First-principles data

the hexagonal WS2 (0001)/cubic AlP (110) interface was studied in r2SCAN+rVV10, where its work of separation equals 0.26 J/m², its shortest distance across equals 3.41 Å and its interface dipole equals -0.03 eV.